bare NiSi(010), in the setting Pnma, whose b is the shortest axis, surface Ni atom (bonded to 4 Si, and to Cl of the adsorbate; 0.2 Å above the adsorbate-free surface's top heavy atom) beside intact adsorbed SnCl4, coverage 0.89 per nm² / r2SCAN on r2SCAN+rVV10 geometries (remark: the thin slab distorts; the surface is metastable, as it has a lower form; partly dissociated, with a bond stretched by over 18%; at best metastable, as a reacted form is lower) / Bader charge of Ni (ground state) -0.33 e / Bader charge of Ni (with the core hole, counting its charge) 0.04 e
clean NiAl(110) surface, surface Ni atom (bonded to H, 6 Al and 4 Ni, and to 2 B of the adsorbate; level with the adsorbate-free surface's top heavy atom) beside reacted B2H6 (split into B2H5 (on Al and Ni) and H (on Ni)), surface coverage 1.08 nm⁻² / r2SCAN on r2SCAN+rVV10 geometries (remark: other products may be lower) / Bader charge of Ni (ground state) -1.02 e / Bader charge of Ni (with the core hole, counting its charge) -0.39 e